With PBE+D3(BJ), we obtain for ordered HgSe0.5Te0.5 [P3m1] (under uniaxial strain of +2.4% in the [11-20] direction) a strain energy of 1.497 meV atom⁻¹ and a σ (uniaxial, tension positive) of 0.672 GPa. With PET-MAD-S 1.6 (machine-learned potential), we obtain for SrAg2Si2 [I4/mmm] (+3% biaxial strain in the (001) plane) a strain energy of 11.95 meV atom⁻¹ and a mean in-plane stress σ∥ (positive = tensile) of 3.001 GPa.